DFT results

Q: What does r2SCAN give for Si3Ge (space group P-4m2) in which Sb replaces 6.25% of the Ge atoms (7.5×10²⁰ cm⁻³) (ordered alloy supercell, periodic charge-neutral doping, pristine r2SCAN lattice constants, SOC not included) (remark: not checked against measurements)?
A: The energy of the conduction valley at 0.33 of the way from Γ to Z relative to the band edge (undoped host) is 0.189 eV and the change on doping in the energy of the conduction valley at 0.33 of the way from Γ to Z relative to the band edge is 0.051 eV.

Task: estimate the transition-state theory on HSE06-D3(BJ)//r²SCAN+rVV10 result for the reaction O-H* + RuCpEt(CO)2 → O-RuEt(CO)2* + CpH (RuCpEt(CO)2 = dicarbonyl(cyclopentadienyl)(ethyl)ruthenium) on amorphous TiO2 with 4.1 OH per 100 Å² of surface (1.46 nm² surface unit cell, gas-phase pressure of 10 Pa) (remark: r2SCAN+rVV10 missed its lab check on sticking probabilities; a higher saddle may lie on the way; one patch of a glass that a learned potential made; with estimated vibrations).
Answer: lg(k/s⁻¹) for the reaction starting from the adsorbed state, 250 °C -0.1

Task: estimate the rev-vdW-DF2 result for the reaction Co(EtCp)* → Co* + (EtCp)* on Al/Co-terminated CoAl(110) (remark: this method missed its lab check; DFT didn't follow the whole path).
Answer: transition-state energy relative to the adsorbed reactant 1.39 eV

Task: estimate the r²SCAN+rVV10 result for the hydroxylated β-Ga2O3(010) surface (initially 5.8 terminal OH nm⁻² and 5.8 bridging OH nm⁻²) at an adsorbed HCl coverage of 0.7 nm⁻² (surface area of 1.37 nm² per cell).
Answer: mean Bader charge of added Cl bonded to 1 Ga -0.65 e and d(Cl-Ga), mean for added Cl bonded to 1 Ga 2.253 angstrom

Q: What does r²SCAN on r²SCAN+rVV10 geometries give for a surface Zn atom (bonded to 3 O, and to As of the adsorbate; 1.6 Å below the adsorbate-free surface's top heavy atom) beside intact adsorbed AsH3 on bare a-InGaZnO4 surface (θ = 0.86 nm⁻²) (remark: one small patch, and a learned potential made the glass)?
A: The ground-state q_Bader(Zn) is 1.18 e and the Bader charge on Zn in the core-hole state, including the charge of the hole is 1.74 e.

Q: What does r2SCAN give for the hydrogen–hydrogen complex (H_i–H_i) in diamond-cubic germanium (at the measured lattice, charge 0, Cs symmetry, local vibrational mode: the 2nd highest of 4, mainly a rattling of the whole H2 molecule) (remark: the cell may be too small; less sure, as it changed much in a smaller cell)?
A: The isotope shift of the harmonic frequency on replacing both H atoms of the defect with D is -203.0 cm⁻¹ and the harmonic H/D frequency ratio with both H atoms of the defect replaced by D is 1.406.

Task: estimate the rev-vdW-DF2 result for interstitial S inside the layer in free-standing monolayer WS2 (2H) under 2% biaxial tension (remark: the same atoms are lower as another defect; one charge is never the lowest in HSE06 (negative U); an unsure charge correction; such values missed their lab check).
Answer: (−/2−) thermodynamic transition level above the valence band edge 1.92 eV, (−/2−) thermodynamic transition level below the conduction band edge -0.47 eV and ε(-1/-2) − E_vac -3.95 eV

Task: estimate the r²SCAN molecular dynamics result for one impact of a neutral 25 eV Ar atom on MoS2 (monolayer) (incident along the normal, aimed at a point 0.1 Å from the highest Mo atom, on a line that passes 1.77 Å from S at the top and 1.80 Å from S at the top, slab at 0 K, depths below the host's highest atom, negative above it) (remark: one trajectory, not a mean).
Answer: kinetic energy of the projectile at t = 48.4 fs 1.47 eV, kinetic energy of the projectile at t = 66.3 fs 3.44 eV, kinetic energy of the projectile at t = 81.7 fs 4.03 eV, kinetic energy of the projectile at t = 96.1 fs 4.42 eV, kinetic energy of the projectile at t = 110 fs 4.61 eV and kinetic energy of the projectile at t = 123.7 fs 4.64 eV